Calculated properties

LAK on r²SCAN geometries predicts that an O atom (bonded to 2 In and 2 Zn; 2.60 Å from the defect) at an O vacancy holding one H (charge -1; as H on metal; the missing O was bonded to 1 In and 3 Zn; nearest metals In at 1.6 Å, Zn at 2.0 Å, Zn at 2.0 Å, Zn at 2.2 Å and Zn at 3.1 Å) in a-InGaZnO (In:Ga:Zn = 2:1:3) (remark: such values missed their lab check; a learned potential made the glass; it may ionize in a larger cell; metals trap two of the electrons, and in HSE06 such forms are almost never as stable as charge +1) has a quadrupole coupling C_Q of ¹⁷O of 2.34 MHz. LAK ΔSCF on r²SCAN geometries gives an O atom (of a hydroxyl; neighbours Ga at 1.91 Å (which has 4 O), Zn at 2.19 Å (4 O), In at 2.37 Å (6 O); H at 0.989 Å; 0.99 Å from the defect) at interstitial H (charge +1; as a hydroxyl; nearest metals Ga at 2.3 Å, Zn at 2.3 Å, Ga at 2.4 Å, Ga at 2.5 Å and In at 2.8 Å) in a-InGaZnO (In:Ga:Zn = 1:4:1) (remark: a learned potential made the glass; without the cell's charged background, about 0.2 eV higher per unit of positive charge) a core-level O 1s binding-energy shift (relative to its element's mean in the defect-free film) of 1.57 eV. harmonic transition-state theory on optB88-vdW//rev-vdW-DF2 predicts that the reaction Ru(dmpd)2* → Ru(CH3C(CH)CHC(CH2)CH3)(dmpd)* + H* on Ru(10-15) precovered with 1.2 dmpd per nm² (1.69 nm² cell, dmpd: 2,4-dimethylpentadienyl) (remark: the same calculation in rev-vdW-DF2 missed its lab check on clean surfaces' barriers; an adsorbed state may be short-lived; may be too fast, as any rise to the separated fragments isn't counted) has a log10 of the forward rate constant in s⁻¹ (200 °C) of 10.2, a log10 of the forward rate constant in s⁻¹ (300 °C) of 10.7 and a log10 of the forward rate constant in s⁻¹ (400 °C) of 11.1. r²SCAN+rVV10 gives the removal of one surface atom as Rh(g) on H adsorbed on clean Rh(100), coverage 10.5 nm⁻² (1.15 nm² cell) (remark: not checked against measurements; an upper bound; r2SCAN+rVV10's magnetism here may be an artefact) a removal energy (at the easiest site found, with any ligands taken from the surface) of 6.51 eV. RPA@PBEsol//r²SCAN+rVV10 predicts that the reaction HCl(g) → HCl(surface, split or whole) on initially bare Cu2O(111), after adsorbing 14.5 HCl per nm² (1.24 nm² cell) (remark: not checked against measurements; a rebuilt layer, which a real surface needn't reach) has a mean reaction energy (from zero up to this coverage) of -1.12 eV. r²SCAN ΔSCF on r²SCAN+rVV10 geometries gives a surface Ga atom (bonded to 3 O, and to O of the adsorbate; 0.9 Å below the adsorbate-free surface's top heavy atom) beside the adsorbed product of the step O-H* + O-AlMe(OiPr)* → (O)2Al(OiPr)* + CH4 (earlier: AlMe2(OiPr) monomer binds at O-H and loses Me as CH4) on a-InGaZnO4 (6.9 OH/nm²) (coverage 0.86 per nm²) (remark: its lab check passed, but had no case like this; one small patch, and a learned potential made the glass; the surface is metastable, as it has a lower form; its calibration, in a metal, may not carry over; the product may have lower forms) a core-level Ga 2p3/2 binding energy (from the vacuum level of the adsorbate-free surface, calibrated to one measured line) of 1122.73 eV. CCSD(T)//ωB97X-D3(BJ) predicts that the reaction of Ga(C2H5)2I with HI to form Ga(C2H5)I2 and C2H6 in the gas phase has a reaction enthalpy at 298 K of -138.2 kJ/mol. r²SCAN+rVV10 gives carbon-doped polar orthorhombic HfO2 (space group Pca2_1), C on 3.12% of anion sites, compensating V_O on 3.12% of O sites (stress-free, Hf32C2O60 cell) a mean Bader charge of Hf of 2.66 e, a mean Bader charge of O of -1.37 e and a mean Bader charge of C of -1.48 e. ωB97X-D3(BJ) predicts that the Ta(CH3O)5 + NH2 → Ta(CH3O)4(HCHO) + NH3 TS (abstraction, gas phase) (doublet path) has a C-H distance (breaking bond) of 1.20 Å, a C-H Mayer bond order (breaking bond) of 0.72, a N-H distance (forming bond) of 1.57 Å and a N-H Mayer bond order (forming bond) of 0.25. DLPNO-CCSD(T)/CBS//B3LYP-D4 plus ωB97M-V/SMD solvation predicts that Si–O scission in Si(OH)3-OH by HF2⁻(aq) (4 further explicit waters, etchant at 1 mol/L, associative path) (remark: this method missed its lab check) has a Gibbs energy barrier at 25 °C (largest rise from the reactants or any minimum reached first) of 56.1 kJ/mol and a log10 of the Eyring rate per bond in s⁻¹ (25 °C, 1 mol/L of etchant) of 3.0. r²SCAN+rVV10 predicts that yttrium-doped o-HfO2 (Pbcn), dopant content 6.25% of cation sites, compensating oxygen-vacancy content 1.56% of oxygen sites (clamped to the polar phase's (001) plane at -3% biaxial strain, in its own lowest orientation, one quasi-random Hf30Y2O63 cell) has an effective coordination number of Y of 5.4, a mean bond length of Y of 2.211 Å, an effective coordination number of Hf of 5.7, a mean bond length of Hf of 2.064 Å, an effective coordination number of O of 2.9 and a mean bond length of O of 2.070 Å. r²SCAN+rVV10 gives a 6-atom In cluster on bare C54-TiSi2(001) (remark: the thin slab distorts; the surface is metastable, as it has a lower form; this method missed its lab check; reactions weren't searched for, so a lower one may exist) an energy of a form that breaks surface bonds, relative to the lowest intact form of 0.05 eV. ωB97X-D3(BJ) predicts that the reactant complex of the gas-phase abstraction MoHCp(CO)3 + NH2 → MoCp(CO)3 + NH3 (doublet) has a Mo-H distance (bond that the reaction breaks) of 1.70 Å, a Mo-H Mayer bond order (bond that the reaction breaks) of 0.71, a N-H distance (bond that the reaction forms) of 3.05 Å and a N-H Mayer bond order (bond that the reaction forms) of 0.00. r2SCAN meta-GGA gives B diffusion along the Σ19 (116)[1-10] symmetric tilt grain boundary in bcc W (remark: this method missed its lab check) an activation energy including any defect formation (along [1-10]) of 1.52 eV. r²SCAN+rVV10//rev-vdW-DF2 gives the reaction Al(dmap)(CH3)2* → Al(CH3)2* + dmap* on Al/Ni-terminated NiAl(110) precovered with 2.4 dmap per nm² (1.64 nm² cell, dmap: 1-dimethylamino-2-propoxide) (remark: the same calculation in rev-vdW-DF2 missed its lab check on clean surfaces' barriers; the layer has a lower arrangement that the search missed; the layer rearranges into a higher form than its reference, and a lower one may exist; it binds differently on the clean surface) an energy of the transition state less that on the clean surface, both relative to the gas of 1.34 eV. r²SCAN + harmonic transition-state theory predicts that O_i diffusion in cubic ZrC (Fm-3m) (at rest O takes a site of C and pushes that atom out, under 1 bar each of H2O and H2, as if the solution stayed dilute and no compound formed) (remark: not checked against measurements; reaching this path from the most stable site may cost more) has a log10 of the permeability in atoms/(m s) (100 °C) of -23.8, a log10 of the permeability in atoms/(m s) (400 °C) of -4.0 and a log10 of the permeability in atoms/(m s) (800 °C) of 5.3. PBEsol on HSE06 geometries gives Rh_i in baddeleyite-type HfO2 (charge +2, spin 1/2, about Ci symmetry, nucleus: Hf with 7 O at 2.04 to 2.24 Å, 7.03 Å from the atom with the most spin, mean of 2 alike) (remark: hardly checked against measurements for such a metal; the isotropic part lacks core polarization) an isotropic ¹⁷⁷Hf hyperfine coupling a of 3.36 MHz and an axial ¹⁷⁷Hf hyperfine coupling b (A∥ = a + 2b) of 0.25 MHz. r²SCAN on r²SCAN+rVV10 geometries gives the reaction Si-C + H2 → Si-H + H-C of one molecule with one Si-C bond in hydrogenated a-SiCN containing 21 atom % H (Si46N32C26H28 supercell) (at one 1.9 Å bond picked as typical, with the attacked Si bonded to 3 N and 1 C, and the leaving C to 1 H and 3 Si at angles of 87°, 123° and 136° to the bond) (remark: barely checked against measurements; the glass is a bond-switching model; other bonds change too; this glass's gap and easiest reactions may be those of defects; probably about 0.2 eV too low, to judge by coupled cluster on molecules) a transition-state energy (relative to the free gas and the empty glass) of 3.06 eV and an activation barrier (from the molecule's lowest state beside the bond) of 2.81 eV. RPBE at r²SCAN's lattice gives S_O in monoclinic ZrO2 (P21/c) (charge 0, at a 3-fold site of O, C1 symmetry) a mean distance from S to 2 Zr neighbours (for the defect's S) of 2.406 Å. HSE06 hybrid DFT gives a regular Si atom (as a self-trapping site) near the interface of HfO2/nitrided SiO2 on Si(001) (1.2 Å into the amorphous SiO2 from interface 2, the first interface of SiO2 with HfO2, at a site bonded to 4 O) (remark: one site in one model; shallow levels aren't counted) a stable charge across the gap of Si of 0.00 e. PBE0-D3(BJ)//ωB97X-D3(BJ) predicts that gaseous Ga(NH2)(NHtBu)2 (name: amidobis(tert-butylamido)gallium) (remark: not checked against measurements; the ion is at best metastable) has an adiabatic electron affinity of -0.05 eV and an anion vertical detachment energy of 1.03 eV. r2SCAN meta-GGA predicts that an N vacancy with added H and F near the interface of Si3N4 on the polar faces of GaN (1.4 Å into the GaN from interface 1, the Ga face, (0001), of GaN against Si3N4) (remark: one site in one model; this method missed its lab check) has a N-H bond length (charge state +3) of 1.034 Å, a harmonic N-H stretch wavenumber (charge state +3) of 3166 cm-1, an anharmonic N-H stretch wavenumber (charge state +3) of 2942 cm-1, a harmonic N-D stretch wavenumber (charge state +3) of 2313 cm-1 and an anharmonic N-D stretch wavenumber (charge state +3) of 2194 cm-1. r²SCAN with semicore states predicts that an O atom (bonded to 3 In and 1 Ga at 1.86 to 2.38 Å) in amorphous In-Ga-O with In:Ga = 2:1 (defect-free, quenched sample 8) (remark: such values missed their lab check; a learned potential made the glass; the sign means little, as η is near 1) has a quadrupole coupling C_Q of ¹⁷O of -2.24 MHz. HSE06 hybrid DFT predicts that V_O with added S near the a-HfO2/a-In2O3 interface (5.4 Å into the amorphous HfO2 from interface 1) (remark: one site in one model; one charge is only metastable; this method missed its lab check) has a transition level above valence band of amorphous In2O3 (+2/+1) of 2.27 eV.